Calculated properties

crystal & case & theory & remark & result \\
\hline
N vacancy with added H near the interface of pseudomorphic Al0.25Ga0.75N on GaN(0001) & 1.6 Å into the GaN from interface 1, the Ga face, (0001), of GaN against Al0.25Ga0.75N & TASK & one site in one model; a metastable level in HSE06; the passivant doesn't stay bonded at the defect; its depth differs with its charge; the same calculation in HSE06 missed its lab check & E(+2/+1) − EV, with EV of GaN 2.14 eV \\
oxygen vacancy near the SiO₂/GaN(11̄00) interface & 3.5 Å into the amorphous SiO2 from interface 2, at a site bonded to 2 Si & DFT-r2SCAN & one site in one model; the same calculation in HSE06 missed its lab check & E(+2/0) − EV, with EV of GaN 1.47 eV \\
oxygen vacancy near the Al₂O₃/GaN(0001) interface & 4.8 Å into the amorphous Al2O3 from interface 1, the Ga face, (0001), of GaN against Al2O3, at a site bonded to 3 Al & HISS & one site in one model; a metastable level in HSE06; not converged with the cell's size; a lower structure may be missing; the same calculation in HSE06 missed its lab check & E(+2/+1) − EV, with EV of GaN 3.15 eV \\
interstitial H near the interface of Si3N4 on the polar faces of GaN & 0.2 Å into the amorphous Si3N4 from interface 2, the N face, (000-1), of GaN against Si3N4, bonded to 1 N at charge +1, bonded to 1 N at charge -1 & DFT-r2SCAN & one site in one model; the H stays a proton, with its electrons on the stack's own atoms; its depth differs with its charge; the same calculation in HSE06 missed its lab check & E(+1/-1) − EV, with EV of GaN 2.25 eV \\
oxygen vacancy near the HfO₂/GaN(0001) interface & 2.5 Å into the amorphous HfO2 from interface 1, the Ga face, (0001), of GaN against HfO2, at a site bonded to 3 Hf & DFT-HSE06 & one site in one model; one charge is only metastable; the defect moves or rebonds away from this site; a lower structure may be missing; this method missed its lab check & E(+2/0) − EV, with EV of GaN 3.32 eV; depth of the (+2/0) level below the GaN conduction band minimum -0.11 eV; thermodynamic transition level ε(+2/0) relative to the valence band maximum of amorphous HfO₂ 4.25 eV; trap depth below the conduction band of amorphous HfO₂, +2/0 transition 1.31 eV \\
Ga vacancy near the pseudomorphic Al₀.₅Ga₀.₅N/GaN(0001) interface & 6.0 Å into the Al0.5Ga0.5N from interface 2, the N face, (000-1), of GaN against Al0.5Ga0.5N, at a site bonded to 4 N & TASK & one site in one model; one charge is only metastable; a broken-symmetry spin state; the same calculation in HSE06 missed its lab check & E(+1/0) − EV, with EV of GaN -0.23 eV \\